DFT results

Crystal	Symmetry	System	Functional	Remark	Result
Ru$_{2}$LaGe$_{2}$	I4/mmm, #139	-	PET-OMAD-S (machine-learned potential)	-	volume 18.3 Å³ per atom
Pb11Si	P1	-	PBE	-	formation energy 0.09 eV per atom
NaLiTa2O6	R3	-1.5% uniaxial strain along [1-100]	PBEsol	-	energy relative to the unstrained cell 1.772 meV/atom; uniaxial stress, positive in tension -3.044 GPa
InTaO2	R-3m	at 15 GPa	LDA	doubtful	mean Fermi velocity 6.868 10⁵ m/s
WTa	R-3m, #166	-	PBE	-	formation energy 0.33 eV per atom
ZrSSe	-	nanosheet, +0.5% biaxial strain in its plane	HSE06@PBE	doubtful	ionization energy 6.29 eV
TiZrGe$_{2}$	Pmn2$_{1}$, #31	-	PBE	-	density of states within about 0.2 eV of the Fermi level 0.298 states/eV per atom
YGaIn$_{2}$N$_{4}$	Pm, #6	at 3 GPa	HSE06@PBE	-	computed smallest direct gap 1.742 eV